Formula  Case  Method  Remark  Eth (thermochemical, 0 K) [eV]
gas-phase dissociative electron attachment e⁻ + BCl2(hmds) → BCl(hmds) + Cl⁻  hmds: bis(trimethylsilyl)amido  r2SCAN-D4//ωB97X-D3(BJ)  not checked against measurements  1.22